Computed values

DFT-r2SCAN predicts that NbTaSc2O8 (space group P2) has a formation energy per atom of -3.43 eV/atom.
PET-OMat-S (machine-learned potential) gives SbTe (space group I4/mmm) a formation energy per atom of 0.02 eV/atom.